Simulation summary

At the PBEsol level, the (001) surface of RuNi2Si6 (space group Immm) (11.6 Å film) shows a surface energy per unit area of 1.86 J m-2. According to PET-OMat-S (machine-learned potential), a (100)-oriented surface of beta-Sn-type indium(III) antimonide (17.9 Å film) has a surface energy per unit area of 0.25 J m-2.